{"formula": "C12H16Br2CuN2O3", "sg": "P-1, No. 2", "xc": "r2SCAN+rVV10", "ΔE_hull [meV atom⁻¹]": 206, "cohesive energy (E_coh) [eV per atom]": 4.59, "crystallographic density D_x [g/cm3]": 2.00}
{"formula": "Zn2GeSiP4", "sg": "I-4, No. 82", "xc": "r²SCAN", "m_h* (ab plane) [mₑ]": 0.47, "hole effective mass along the c axis [mₑ]": 0.42}
{"formula": "Sr2RhIr", "sg": "Amm2", "xc": "r²SCAN", "remark": "metallic, and in good metals electrons carry most of the heat", "Pugh's ductility index (B/G)": 2.38, "v_l [km s⁻¹]": 3.56, "transverse acoustic velocity [km s⁻¹]": 1.85, "average sound velocity [km s⁻¹]": 2.07, "Debye characteristic temperature [K]": 203, "κ_L,min [W/m·K]": 0.44}
{"formula": "CaLaRhAu", "sg": "Amm2, No. 38", "xc": "r²SCAN", "free-carrier plasma energy without interband screening [eV]": 3.71, "minimum unscreened plasma energy over polarizations [eV]": 3.45, "ħω of the lowest plasmon [eV]": 11.60, "localised surface plasmon Q factor (−ε_1/ε_2) for 633 nm light": 0.12, "opaque-surface solar absorptance α_sol [%]": 44, "T_vis of a 10 nm film [%]": 25}
{"formula": "Ca2NbN3", "sg": "Cmce, No. 64", "xc": "r²SCAN", "DOS effective mass m_d* of the conduction band [mₑ]": 0.71, "conduction band effective density of states N_c at 300 K [per cm³]": 1.5e+19, "energy separation between the two lowest conduction bands [eV]": 0.40, "m_h [mₑ]": 0.92, "valence band DOS mass [mₑ]": 2.1, "VB effective density of states at 300 K [per cm³]": 7.8e+19}
{"formula": "C4H6CaN6O8P2", "sg": "P21/c", "xc": "r2SCAN+rVV10", "N–H nearest-neighbor distance [angstrom]": 1.02, "C–O nearest-neighbor distance [angstrom]": 1.23, "P–O nearest-neighbor distance [angstrom]": 1.48, "Ca–O nearest-neighbor distance [angstrom]": 2.27}
{"formula": "KCoSnO4", "sg": "P2/m", "xc": "r2SCAN+U", "K 3p orbital occupancy per atom": 6.0, "centroid of the occupied K 3p PDOS (E_VBM = 0) [eV]": -11.88, "Co 3d orbital occupancy per atom": 7.2, "centroid of the occupied Co 3d PDOS (E_VBM = 0) [eV]": -1.61, "Sn 5s orbital occupancy per atom": 0.7, "centroid of the occupied Sn 5s PDOS (E_VBM = 0) [eV]": -6.04}
{"formula": "C4H8Cl4N3O2P3", "sg": "Cc", "xc": "r2SCAN+rVV10", "E(VB) − E(VB−1) [eV]": 0.00}